Simulation summary

With HSE06, we obtain for ZrIrAs in P6̄2m, hexagonal a computed VBM–CBM gap of 0.0 eV.

With PET-OMat-S (machine-learned potential), we obtain for Rb2LiCoCl6 in P-3m1 a volume of 26 A^3/atom.

With PBEsol, we obtain for a neutral Ar interstitial in Zr3WN6 in Cmc21 (40-atom cell, from the pure elements) a defect formation enthalpy ΔHf of 7.2 eV.

Calculations on a neutral Zr-on-Sn antisite (site 1 of 2) in HfZrSn2O8 in Pm (24-atom cell) with mBJ yield a computed largest energy gap near the Fermi level of 4.877 eV and a computed gap between the highest occupied and lowest unoccupied levels of 4.877 eV.

Calculations on the (100) facet of ZrCoSi in P4/nmm, tetragonal (5.6 Å thick film) with PBEsol yield a DOS within ~0.2 eV of EF of 1.065 states/eV per atom.

With PBEsol, we obtain for the (010) facet of CoCrP₂ in P2₁/m, monoclinic (7.7 Å thick film) a mean distance to the closest neighbouring atom of 2.197 Å, a film thickness (nucleus to nucleus) of 6.248 Å and a shortest interatomic distance of 2.080 Å.

With OFR2, we obtain for the Nᵢ⁰ defect in Sc₂ZrGaN in P4/mmm, tetragonal (40-atom host supercell, chemical potentials taken from the elemental phases) (remark: doubtful: it includes the strain energy of another functional's geometry) a defect formation enthalpy ΔHf of -2.0 eV.

Calculations on Fr₂ScInCl₆ in Fm3̄m, cubic with PBEsol yield a direction-averaged optical dielectric constant of 3.633, a polarization-averaged long-wavelength refractive index of 1.906 and an optical birefringence (extraordinary minus ordinary) of 0.000.

Calculations on the (001) facet of MgPb₂S₃ in Immm, orthorhombic (12.2 Å thick film) with LDA yield an electron affinity χ of 3.7 eV.

Calculations on the v_W⁰ defect (site 1 of 3) in W₂Se₃Te in P6̄m2, hexagonal (36-atom host supercell, chemical potentials taken from the elemental phases) with vdW-DF2 (remark: doubtful: it includes the strain energy of another functional's geometry) yield a defect formation enthalpy ΔHf of 3.3 eV.

Calculations on AlInBr₆ in C2, monoclinic with HSE06+D3 yield a volume of 31 A^3/atom.

Calculations on Se substituting for S (next to 2 Ag and 2 As) in Ag2AsS3 in Cm (1 in 15) with r2SCAN+SOC yield a DOS within ~0.4 eV of EF of 0.335 states/eV per atom.

Calculations on the P_Se defect (site 1 of 5) in Ta₂W₃S₅Se₅ in Cm, monoclinic (1 out of 15) with r2SCAN+D3(BJ) yield a cell parameter a of 12.67 Å, a cell length b of 3.299 Å, a length of lattice vector c of 14.81 Å, a mean distance between the dopant and its 3 nearest neighbours of 2.425 Å and a ΔV/V (per-atom volumes) of -0.723 %.

Calculations on the (010) facet of Ba₂Cu₃O₅ in Immm, orthorhombic (7.9 Å thick film) with r2SCAN yield a mean distance to the closest neighbouring atom of 2.023 Å, a film thickness (nucleus to nucleus) of 6.365 Å and a shortest interatomic distance of 1.795 Å.

With HISS, we obtain for the Cu_Si⁰ defect (next to 2 Cu, 4 Hf, 1 Si and 2 Ti) in Hf₂TiCu₄Si₄ in C2/m, monoclinic (33-atom supercell) a DOS within ~0.4 eV of EF of 0.283 states/eV per atom.

With HSE06, we obtain for the (001) facet of BaNiGe in Cmce, orthorhombic (3.9 Å thick film) (remark: doubtful: this k-mesh is coarse for a metal) an electron affinity χ of 3.5 eV.

Calculations on the v_Ti⁰ defect (site 1 of 2) in Cu₂Ti₃O₈ in C2/m, monoclinic (26-atom supercell) with r2SCAN (remark: not the ground state) yield a mean outward displacement of first-shell atoms from the defect site of 0.165 Å and a displacement d_max of the most displaced host atom of 0.288 Å.

Calculations on the (11-20) surface of CsHgBiF6 in P312 (9.4 Å film) with PET-MAD-S 1.6 (machine-learned potential) yield a γ_surf of 0.2 J/m2.

Calculations on Y₄BSeS₂ in Cmmm, orthorhombic with HSEsol yield a computed VBM–CBM gap of 0.0 eV.

With SG4, we obtain for the v_Si⁰ defect in Hf₄SiN₂ in Cmcm, orthorhombic (42-atom supercell) a DOS within ~0.4 eV of EF of 0.386 states/eV per atom.

Calculations on GeSiO₄ in Pc, monoclinic with r2SCAN yield a ΔEf of -2.4 eV/atom.

Calculations on the (112̄0) facet of ZrV₃C₄ in R3̄m, rhombohedral (7.5 Å thick film) with PBEsol yield a DOS within ~0.2 eV of EF of 0.498 states/eV per atom.

Calculations on PbSe₂ in I4/mcm, tetragonal with TASK yield a computed VBM–CBM gap of 0.5 eV.

Calculations on the Ni_Li defect in a sheet of LiH₂N (12.5% Ni-doped) with HSE06 yield a thickness t measured between outermost atomic centres of 4.518 Å and a change in the in-plane area per atom of 1.695 %.

Calculations on the (112̄0) facet of CoCu₃ in P6̄m2, hexagonal (5.0 Å thick film) with PBEsol yield a mean distance to the closest neighbouring atom of 2.383 Å, a film thickness (nucleus to nucleus) of 3.620 Å and a shortest interatomic distance of 2.282 Å.

Calculations on vanadium replacing W in WO₃ in P4/nmm, tetragonal (1 out of 8) with r2SCAN+rVV10 (remark: doubtful: the moment doesn't fit the electron count, so bands are partly filled on this k-mesh) yield a total spin magnetic moment of the cell of 0.799 Bohr magnetons and a maximum local spin moment of 0.090 Bohr magnetons.

Calculations on the v_Cu⁰ defect (site 2 of 2) in Cu₂CdIn₂Se₅ in P1, triclinic (30-atom supercell) with r2SCAN yield a mean outward displacement of first-shell atoms from the defect site of -0.045 Å and a displacement d_max of the most displaced host atom of 0.082 Å.

With HSEsol, we obtain for Sc5Co4Ga in P4/mmm a DOS within ~0.2 eV of EF of 0.311 states/eV per atom, a degree of spin polarisation around EF of 1.85 % and a maximum local spin moment of 1.538 Bohr magnetons.

With HSE06, we obtain for the (110) surface of Ru4CuAl5 in P4/m (9.3 Å film) a computed VBM–CBM gap of 0.0 eV.

Calculations on the (001) facet of TiNb in P4/nmm, tetragonal (19.3 Å thick film) with r2SCAN+rVV10 yield a computed VBM–CBM gap of 0.0 eV.

With LDA, we obtain for the (110) facet of Pd₂ZnIn in Fm3̄m, cubic (8.9 Å thick film) a DOS within ~0.2 eV of EF of 0.416 states/eV per atom.

With vdW-DF2, we obtain for the (100) facet of Co₄Ni₃ in Immm, orthorhombic (6.1 Å thick film) an electron work function of 4.9 eV.